ferroelectric orthorhombic HfO2(110)/orthorhombic ThS2(011) by r2SCAN+rVV10 → work of separation 1.63 J/m², shortest distance across 2.12 Å, interface dipole -1.86 eV
Al(001)/LaB6(111) interface by r2SCAN+rVV10 → work of separation 1.54 J/m², work of adhesion (at most twice the metal's surface energy) 1.54 J/m², contact angle 73 degrees, spacing 1.85 Å
rhombohedral B6As(10-11)/cubic SrO(100) by r2SCAN+rVV10 → work of separation 0.54 J/m², shortest distance across 3.12 Å, interface dipole 1.71 eV
NiAl(110)/corundum-type Al2O3(01−12) interface by r2SCAN+rVV10 with HSE06 band edges → electron barrier 3.94 eV
rhombohedral GeTe(11-20)/B3 AlSb(110) by r2SCAN+rVV10 → work of separation 0.95 J/m², shortest distance across 2.68 Å, interface dipole 0.03 eV
hexagonal AuSn(10-11)/rhombohedral CdCN2(11-20) by r2SCAN+rVV10 (remark: this method failed a lab check: work of separation) → work of separation 0.71 J/m²
ScAs on diamond(001) by r2SCAN → interface energy 4.68 J/m²
L12-ordered CuAu3(100)/TiO2(100) [P4_2/mnm] by r2SCAN+rVV10 (remark: this method failed a lab check: work of separation) → work of separation 0.77 J/m²
interface between YB2 and AlN(000-1) by r2SCAN → interface energy 1.66 J/m²
Fd-3m PrMg2(100) on Fm-3m KF(100) by r2SCAN+rVV10 with HSE06 band edges (remark: this method failed a lab check: a barrier's change between two metals on one substrate; 4f levels left out) → electron barrier 1.26 eV, hole barrier 7.14 eV
hexagonal C(0001) on tetragonal Ba2OTe(001) by r2SCAN+rVV10 with HSE06 band edges (remark: this method failed a lab check: a barrier's change between two metals on one substrate) → electron barrier 2.17 eV, hole barrier 0.25 eV
cubic ScAs(100)/cubic LaMg2(100) by r2SCAN+rVV10 → work of separation 1.34 J/m², shortest distance across 2.70 Å, contact potential 0.81 eV